With r2SCAN molecular dynamics, we obtain for a knocked-on nitrogen atom in boron nitride (space group F4̄3m, cubic) (bonded to 4 B, 184-atom cell at 0 K, kicked along [0.17 -1 0.01], 48° from pointing at a bonded neighbour, on a line that passes 0.6 Å from the N atom 3.6 Å ahead) a farthest excursion of the struck atom (after a recoil of 11.9 eV) of 0.94 Å, a farthest excursion of the struck atom (after a recoil of 17.2 eV) of 1.23 Å, a farthest excursion of the struck atom (after a recoil of 20.6 eV) of 1.44 Å, a farthest excursion of the struck atom (after a recoil of 24.8 eV) of 1.82 Å, a farthest excursion of the struck atom (after a recoil of 27.1 eV) of 2.00 Å and a farthest excursion of the struck atom (after a recoil of 29.7 eV) of 3.16 Å.
With r2SCAN molecular dynamics, we obtain for a knocked-on phosphorus atom in indium phosphide (space group F4̄3m, cubic) (bonded to 4 In, 144-atom cell at 0 K, kicked about 3° off [-1-1-1], 3° from pointing at a bonded neighbour, on a line that passes 0.1 Å from the In atom 2.5 Å ahead) (remark: may be off, as a trajectory didn't conserve energy well) a farthest excursion of the struck atom (after a recoil of 17.2 eV) of 3.56 Å.